Calculated properties

Formula; Case; Theory; Bader charge on the reacting Ru atom in the transition state [e]; Bader charge on the reacting C atom in the transition state [e]; Bader charge on the reacting H atom in the transition state [e]
clean (0001) facet of Ru; "reaction Hf(NMe2)4 → C8H23HfN4* + H* (by C-H scission; Hf(NMe2)4 = tetrakis(dimethylamido)hafnium) at a full inhibitor layer of benzaldehyde (bound by benzaldehyde → C7H5O* + ½ H2; 2.5 per nm²), less one molecule per cell,, simulation cell cross-section 1.57 nm²"; r²SCAN+rVV10; 0.09; 0.15; -0.06